DFT results

Within PBEsol, a neutral In-on-P antisite (InP) (site 2 of 2) in In4P3As (Amm2) (32-atom cell, from the pure elements) is found to have an energy of formation of 2.3 eV.
Sb substituting for Nb in Nb2CN (P-6m2) (5.56% Sb) was studied in PBE, where its DOS within ~0.4 eV of EF equals 0.476 states/eV per atom.
Within r2SCAN, TiNbCu2 (P2/m) is found to have a DOS within ~0.2 eV of EF of 0.763 states/eV per atom.
a (010)-oriented Hf4ZrC2N3 surface (Imm2) (9.2 Å film) was studied in PBE, where its average nearest-neighbor distance equals 2.205 Å, its film thickness (nucleus to nucleus) equals 6.988 Å and its closest atom–atom distance equals 2.108 Å.
A sheet of HfSSe (P3m1) (4 layers) was studied in rSCAN (remark: doubtful), where its E_vac − E_CBM equals 5.1 eV.
A neutral Mo vacancy (next to 3 S and 3 Se) in TiMoS2Se2 (P3m1) (36-atom cell) was studied in GFN1-xTB (tight binding) (remark: doubtful: it relaxed to a cell whose proportions differ from the given one's by over 8%), where its DOS within ~0.4 eV of EF equals 0.691 states/eV per atom.
Within HSE06, the (11-20) surface of Hg2Mg3S4Se (R3m) (6.2 Å film) is found to have an E_vac − E_CBM of 3.6 eV.
Within WC, cubic strontium stannate is found to have a calculated bandgap energy of 1.3 eV. When SrSnO3 (Pnma) is measured, the band gap is 4.0 eV (approximate value).
A sheet of PtTe (R-3m) (2 layers) was studied in rev-vdW-DF2, where its E_vac − EF equals 4.8 eV.
Within PBE, a substitutional B impurity at the Sn site (BSn) in Sn3SiGe4 (P-43m) (1 in 12) (remark: doubtful) is found to have a DOS within ~0.4 eV of EF of 0.131 states/eV per atom.
Within PBEsol, a neutral O vacancy (site 1 of 4) in ZrTiO4 (P21/m) (24-atom cell, from the pure elements) is found to have an energy of formation of 6.3 eV.
Within PBE, TaTi3C4 (C2/m) is found to have a DOS within ~0.4 eV of EF of 0.228 states/eV per atom.
Within PET-OMat-S+D3(BJ) (machine-learned potential), Bi4SeTe5 (P2/m) is found to have a cell volume per atom of 33 Å³/atom.
A neutral Pt-on-Si antisite (next to 6 Ni, 2 Pd and 1 Pt) in PtPd2Ni3Si3 (Amm2) (36-atom cell) was studied in PBEsol, where its DOS within ~0.4 eV of EF equals 0.395 states/eV per atom.
Mg2LiNi3In2 (P-4m2) was studied in SevenNet-l3i5 (machine-learned potential), where its isotropic shear modulus μ (Hill approximation) equals 23.29 GPa, its Young's modulus E in the Hill approximation equals 64.21 GPa, its frequency of the highest optical mode at Γ in the computed cell equals 387.3 cm⁻¹, its energy relative to the composition-weighted average of MgNi2In and MgLi2In in their Fm-3m forms equals -22.21 meV per atom, its Poisson's ratio (Voigt–Reuss–Hill average) equals 0.379 and its longitudinal sound velocity vl (polycrystalline) equals 4.366 km s⁻¹.
a (110)-oriented L10 iron palladium surface (5.7 Å film) was studied in PBE, where its surface energy σ equals 1.8 J/m^2.
Within SevenNet-0 (machine-learned potential), the (010) surface of In2O3 (Pbcn) (5.5 Å film) is found to have a surface energy σ of 1.1 J/m^2.
Within HSE06, a two-dimensional (2D) nanosheet of chromium(III) chloride (CrCl3) is found to have an ionization potential (IP) of 8.2 eV.
A substitutional Ti impurity at the Lu site (TiLu) in Lu2CoAl8 (Cmmm) (1 in 6) was studied in SevenNet-l3i5 (machine-learned potential), where its ΔE_sub equals 0.2 eV.
Within rev-vdW-DF2, P substituting for Se in PbSnSSe (P3m1) (1 in 9) is found to have a ΔE_sub of 1.2 eV.
Within PBE, a (100)-cut slab of manganese phosphide (MnP) (about 8 Å thick) is found to have an E_vac − EF of 4.8 eV.
The (001) surface of MnS2 (Pa-3) (5.4 Å film) was studied in r2SCAN, where its DOS within ~0.2 eV of EF equals 0.193 states/eV per atom, its DOS spin polarization near EF equals -54.87 % and its largest on-site spin moment equals 3.129 μ_B.
A two-dimensional (2D) nanosheet of zinc iodide (ZnI2) (P42/nmc) (3 layers) was studied in SCAN, where its calculated bandgap energy equals 3.0 eV. As measured, bulk ZnI2 (I41/acd) has a band gap of 4.75 eV.
SrMn2As2 (P-3m1) was studied in PBEsol (remark: not the ground state), where its total magnetic moment per atom equals 0.9 μB/atom.
P substituting for O (site 1 of 6) in LaGd3O6 (Pm) (1 in 18) was studied in PBE, where its ΔE_sub equals 5.5 eV.
Within PBEsol, a (11-20)-oriented 2H-zinc selenide surface (4.0 Å film) is found to have a calculated minimum direct band gap of 2.762 eV. In the lab, bulk ZnSe (wurtzite, P63mc) shows a band gap of 2.8 eV (0 K, direct).
Within PET-OMat-S (machine-learned potential), GdCo3Ni2 (P6/mmm) is found to have an enthalpy of formation of -0.2 eV per atom.
Within PET-OMat-S (machine-learned potential), a (100)-oriented BiCuSeO surface (P4/nmm) (7.7 Å film) is found to have a surface energy σ of 0.4 J/m^2.
As substituting for S in VSSe (P63mc) (1 in 8) was studied in LDA (remark: doubtful: it includes the strain energy of another functional's geometry), where its ΔE_sub equals 1.7 eV.
HfSnS4 (C2/m) was studied in vdW-DF, where its DOS within ~0.4 eV of EF equals 0.139 states/eV per atom.
Within PBEsol, coesite (silica) (C2/c) is found to have an enthalpy of formation of -2.9 eV per atom. Experiment gives SiO2 (C2/c) a formation enthalpy of -907.6 kJ/mol (coesite, 298 K, assessed for consistency with phase equilibria).
A substitutional P impurity at the Se site (PSe) in 1T-tantalum diselenide (P-3m1) (under -2.25% of biaxial strain in the (0001) plane, 12.5% P) was studied in PBE+D3(BJ), where its unit cell dimension a equals 3.361 Å, its lattice constant c equals 6.107 Å, its average distance from the dopant site to its 3 nearest neighbors equals 2.459 Å and its relative variation of the volume per atom equals -1.923 %.